| Compound | Space group | System | Functional | Remark | Ea of Mo net-transport diffusivity (not tracer) at 300 °C, ⊥ c [eV] | log10 of the mass-transport (not tracer) diffusion coefficient of Mo in cm²/s at 100 °C in the basal plane | log10 of the mass-transport (not tracer) diffusion coefficient of Mo in cm²/s at 300 °C in the basal plane | log10 of the mass-transport (not tracer) diffusion coefficient of Mo in cm²/s at 400 °C in the basal plane |
|---|---|---|---|---|---|---|---|---|
| MoSi2 | I4/mmm | Si excess of 0.2 at.% | PBEsol + transition-state theory with r²SCAN vibrations | the same calculation in r2SCAN missed its lab check on diffusion in compounds; a lower path may exist; may not be converged with the cell's size | 4.19 | -60.7 | -40.8 | -35.4 |